## V$_{2}$Rh$_{3}$ in I4/mmm, constrained to the V$_{2}$Pd$_{3}$ lattice
LDA results
electronic density of states near the Fermi level (within about 0.2 eV): 1.361 states/eV per atom

## Ir2NiSn in P4/mmm
LDA+SOC results
electronic density of states near the Fermi level (within about 0.2 eV): 0.903 states/eV per atom

## Pt$_{2}$NiAl$_{3}$ in P$\bar{4}$m2, under an applied pressure of 4 GPa
HSE06 results
electronic density of states near the Fermi level (within about 0.2 eV): 0.342 states/eV per atom

## Ga$_{2}$B$_{2}$N$_{3}$As in P3m1, under an applied pressure of 6 GPa
rev-vdW-DF2 results
electronic density of states near the Fermi level (within about 0.2 eV): 0.218 states/eV per atom

## half-Heusler LiInSn
LDA results
electronic density of states near the Fermi level (within about 0.2 eV): 0.067 states/eV per atom

## Sc$_{2}$RuPt in Fm$\bar{3}$m
vdW-DF-C09 results
electronic density of states near the Fermi level (within about 0.2 eV): 0.297 states/eV per atom
average v$_{F}$: 5.305 10⁵ m/s
Voigt–Reuss–Hill shear modulus: 63.96 GPa
modulus of elasticity (Hill average): 169.9 GPa
C$_{11}$: 235.6 GPa
C$_{12}$: 129.7 GPa

## TiPt$_{2}$Al in P4/mmm, -3% (001) biaxial strain
HSE06 results
electronic density of states near the Fermi level (within about 0.2 eV): 0.300 states/eV per atom
average v$_{F}$: 6.967 10⁵ m/s
avg. in-plane stress (+ = tension): -10.78 GPa

## Zn$_{4}$N in Pm$\bar{3}$m
WC results
electronic density of states near the Fermi level (within about 0.2 eV): 0.335 states/eV per atom

## VPdAu in Pmmm, ε_[001] = -2%, uniaxial
SCAN results
electronic density of states near the Fermi level (within about 0.2 eV): 0.675 states/eV per atom

## Rh4NiCu5 in P3m1
r2SCAN results
electronic density of states near the Fermi level (within about 0.2 eV): 0.864 states/eV per atom
spin polarization P close to the Fermi level: -16.00 %
maximum local spin moment: 0.827 Bohr magnetons

## Ir2Co7Ni in P3m1
r2SCAN results
electronic density of states near the Fermi level (within about 0.2 eV): 0.779 states/eV per atom
spin polarization P close to the Fermi level: -41.39 %
maximum local spin moment: 2.010 Bohr magnetons

## NpSbS in P4/nmm
PBEsol results
electronic density of states near the Fermi level (within about 0.2 eV): 2.136 states/eV per atom
spin polarization P close to the Fermi level: 86.67 %
Voigt–Reuss–Hill shear modulus: 55.80 GPa
modulus of elasticity (Hill average): 137.0 GPa
C$_{11}$: 156.5 GPa
C$_{12}$: 92.13 GPa

## TiNbV2N4 in P4/mmm, +1% biaxial strain in the (110) plane
MVS results
electronic density of states near the Fermi level (within about 0.2 eV): 0.707 states/eV per atom

## α-Ta2C in P-3m1
v2-sregTM results
electronic density of states near the Fermi level (within about 0.2 eV): 0.243 states/eV per atom

## PtNi$_{2}$Ga in I$\bar{4}$m2, under an applied pressure of 2.5 GPa
MS1 results
electronic density of states near the Fermi level (within about 0.2 eV): 1.308 states/eV per atom
average v$_{F}$: 2.167 10⁵ m/s

## Pd$_{2}$CuGa in P4/mmm, biaxially strained by +1.6% in the (001) plane, cell otherwise fixed
r2SCAN results
electronic density of states near the Fermi level (within about 0.2 eV): 0.191 states/eV per atom
average v$_{F}$: 6.287 10⁵ m/s
E$_{strain}$: 7.671 meV per atom
avg. in-plane stress (+ = tension): 5.413 GPa